DFT results

The recoil ejection of CuCl from the surface of clean Cu(111) + 1.5 Cl/nm² (kick along the outward normal to the group CuCl as a whole with ligands that it shared with its neighbours, which has 9 Cu-Cu and 2 Cl-Cu bonds to the surface and whose Cu lies 1.84 Å below the highest atom, 0.66 nm² cell at 0 K, one trajectory after a recoil of 4.85 eV) was studied in r2SCAN molecular dynamics, where its F_restoring on CuCl at t = 199.4 fs equals 0.51 eV/Å.